acid hydrolysis of the Si–Br bond in SiH₃-Br by aqueous H₃O⁺, microsolvated by 3 extra waters, 1 mol/L etchant, associative route by PBE0-D3(BJ)/SMD//B3LYP-D4 (remark: this method missed its lab check; no saddle was found, so a constrained structure stands in for it; probably too high, as the hydronium must stay beside the bond) -> G(TS1) − G(separated reactants) for Si–O formation at 25 °C 53.0 kJ/mol